{"compound": "Ag₂ScY₃(101)", "space_group": "P4/mmm, No. 123", "system": "17.0 Å film", "method": "r²SCAN+D3(BJ)-ATM", "surface energy [J/m²]": 1.31}
{"compound": "CaZn2Al2", "space_group": "I4/mmm", "method": "SG4", "V/N [Å3/atom]": 18.8}
{"compound": "VCr2Pt8", "space_group": "Immm", "method": "MACE-MPA-0 (machine-learned potential)", "V/N [Å3/atom]": 15.7}
{"compound": "Mg₃BN₃ (magnesium boron nitride)", "space_group": "P6₃/mmc, No. 194", "system": "Au-on-B substitution, 1 in 6", "method": "HSE06", "remark": "doubtful: it includes the strain energy of another functional's geometry", "substitutional energy [eV]": 6.01}
{"compound": "BiBO3", "space_group": "P21/c", "system": "Se substituting for O (site 1 of 3), 1 in 24", "method": "LDA", "remark": "doubtful: it includes the strain energy of another functional's geometry", "substitutional energy [eV]": 4.75}
{"compound": "SnSi3", "space_group": "Imm2", "system": "(010) surface, 13.2 Å film, hydrogen-capped", "method": "LDA", "calculated lowest direct bandgap [eV]": 0.330}
{"compound": "GaPd₆Ca₂(001)", "space_group": "C2/m, No. 12", "system": "5.9 Å film", "method": "HSE06", "remark": "doubtful: it includes the strain energy of another functional's geometry", "surface energy [J/m²]": 0.83}
{"compound": "V₅Ba₂O₉", "space_group": "P4/mmm, No. 123", "system": "N-on-O substitution (site 4 of 4), 1 in 18", "method": "SG4", "electronic DOS in a window of about ±0.4 eV centered on the Fermi energy [states/eV per atom]": 0.382}
{"compound": "RuCa₂H₆(111)", "space_group": "Fm3̄m, No. 225", "system": "4.1 Å film", "method": "HSE06", "vertical distance between the film's topmost and bottommost nuclei [Å]": 2.008, "shortest interatomic contact [Å]": 1.715}
{"compound": "TiHfS₂Se₂", "space_group": "C2/m, No. 12", "system": "two-dimensional structure, 4 layers", "method": "HSE06+D3", "electron affinity χ [eV]": 5.32}
{"compound": "Pt₃RhNb(001)", "space_group": "Cmcm, No. 63", "system": "5.8 Å film", "method": "r²SCAN+SOC", "remark": "doubtful: it includes the strain energy of another functional's geometry", "surface energy [J/m²]": 2.55}
{"compound": "PtSeTe", "space_group": "C2/m", "method": "revTPSS", "electronic DOS in a window of about ±0.4 eV centered on the Fermi energy [states/eV per atom]": 0.347}
{"compound": "YRu2CP", "space_group": "Cmcm", "method": "SOGGA", "remark": "doubtful: it includes the strain energy of another functional's geometry", "E_form [eV atom⁻¹]": -0.73}
{"compound": "IrV₂Ti", "space_group": "P4₂/mmc, No. 131", "system": "neutral Ti vacancy, 32-atom cell, from the pure elements", "method": "r²SCAN", "formation energy E_f [eV]": 2.32}
{"compound": "ZnC", "space_group": "P6₃/mmc, No. 194", "method": "vdW-DF-cx", "electronic DOS in a window of about ±0.4 eV centered on the Fermi energy [states/eV per atom]": 0.146}
{"compound": "Sc4HfCu5", "space_group": "P4/mmm", "method": "HSE06", "calculated band gap Eg [eV]": 0.00}